Calculations on non-crystalline In<sub>0.2</sub>Ge<sub>0.19</sub>Te<sub>0.61</sub> with DFT-r2SCAN (remark: a learned potential made the glass) yield a static dielectric constant of 26.822. Calculations on non-crystalline Ge<sub>0.21</sub>As<sub>0.22</sub>Se<sub>0.51</sub>S<sub>0.06</sub> with r2SCAN+rVV10 (remark: a learned potential made the glass) yield a harmonic heat capacity (500 K) of 0.330 J/(g K) and a harmonic heat capacity (600 K) of 0.332 J/(g K). Calculations on non-crystalline Zn<sub>0.79</sub>In<sub>0.13</sub>Sn<sub>0.08</sub>O<sub>1.15</sub> with r2SCAN+rVV10 (remark: a learned potential made the glass) yield a density of 5.92 g/cm³. With r2SCAN+rVV10, we obtain for amorphous Ge30Sb21Se26S23 (remark: a learned potential made the glass; this method failed its lab check; its conductivities tend to be low) a Allen-Feldman thermal conductivity (100 K) of 0.157 W/(m K), a Allen-Feldman thermal conductivity (150 K) of 0.168 W/(m K), a Allen-Feldman thermal conductivity (200 K) of 0.173 W/(m K), a Allen-Feldman thermal conductivity (250 K) of 0.176 W/(m K), a Allen-Feldman thermal conductivity (400 K) of 0.179 W/(m K) and a Allen-Feldman thermal conductivity (500 K) of 0.180 W/(m K). Calculations on amorphous Zr55Si36Ta9 oxide with r2SCAN+rVV10 (remark: a learned potential made the glass) yield a mean Born charge (O) of -2.21 e, a mean Born charge (Si) of 3.59 e, a mean Born charge (Ta) of 5.44 e and a mean Born charge (Zr) of 4.93 e. Calculations on a-Zr–Ni (75 at.% Zr and 25 at.% Ni) with DFT-r2SCAN (remark: a learned potential made the glass) yield a harmonic heat capacity (100 K) of 0.216 J/(g K), a harmonic heat capacity (150 K) of 0.257 J/(g K), a harmonic heat capacity (200 K) of 0.274 J/(g K), a harmonic heat capacity (250 K) of 0.283 J/(g K), a harmonic heat capacity (300 K) of 0.288 J/(g K) and a harmonic heat capacity (400 K) of 0.293 J/(g K). Calculations on non-crystalline Hf<sub>0.64</sub>Mg<sub>0.19</sub>Nb<sub>0.1</sub>Al<sub>0.07</sub>O<sub>1.825</sub> with r2SCAN+rVV10 (remark: a learned potential made the glass; this method failed its lab check; its conductivities tend to be low) yield a Allen-Feldman thermal conductivity (600 K) of 1.03 W/(m K). With r2SCAN+rVV10, we obtain for non-crystalline Ge<sub>0.25</sub>Se<sub>0.7</sub>S<sub>0.05</sub> (remark: a learned potential made the glass) a density of 3.96 g/cm³. With r2SCAN+rVV10, we obtain for non-crystalline Sn<sub>0.76</sub>Zn<sub>0.13</sub>Ge<sub>0.11</sub>O<sub>1.87</sub> (remark: a learned potential made the glass) a density of 6.31 g/cm³. Calculations on non-crystalline Ge<sub>0.05</sub>Sb<sub>0.33</sub>Te<sub>0.62</sub> with r2SCAN+rVV10 (remark: a learned potential made the glass) yield a density of 5.80 g/cm³. Calculations on non-crystalline Al<sub>0.69</sub>Zr<sub>0.17</sub>Mg<sub>0.14</sub>O<sub>1.515</sub> with DFT-r2SCAN (remark: a learned potential made the glass) yield a static dielectric constant of 11.855. With r2SCAN with HSE06's shift, we obtain for amorphous Si50Al38B12 oxynitride with 32% N (remark: a learned potential made the glass) a computed Tauc gap of 5.556 eV and a refractive index at 633 nm of 1.720.